When AgAsS2O8 (space group R-3, No. 148) is calculated with r²SCAN, the bulk modulus is 45 GPa.

When In3Pd2Ca2 (space group C2/m, No. 12) is calculated with r²SCAN, the bulk modulus is 65 GPa.

When Y2SbTe (space group P4/mmm, No. 123) is calculated with r2SCAN+rVV10, the bulk modulus is 68 GPa.

We ran r2SCAN+rVV10 on HfCs4Se4 (space group I-42m, No. 121) and found that its bulk modulus is 18 GPa.

We ran r²SCAN on RhMo3B3 (space group Cmcm, No. 63) and found that its bulk modulus is 314 GPa.

When GaAuSe2 (space group P42/m, No. 84) is calculated with r2SCAN+rVV10, the bulk modulus is 16 GPa.

We ran r²SCAN on CuScY (space group P-62m, No. 189) and found that its bulk modulus is 68 GPa.

We ran r²SCAN on AgCaSe2 (space group P4/mmm, No. 123) and found that its bulk modulus is 59 GPa.

When RhRuLaAs2 (space group I-4m2, No. 119) is calculated with r²SCAN, the bulk modulus is 112 GPa.

When AlZn3 (space group Pmmm, No. 47) is calculated with r²SCAN, the bulk modulus is 88 GPa.

We ran r2SCAN+U+rVV10 on MnRb4Br6 (space group R-3c, No. 167) and found that its bulk modulus is 17 GPa.

We ran r²SCAN on AlNb4B (space group P4/mcc, No. 124) and found that its bulk modulus is 189 GPa.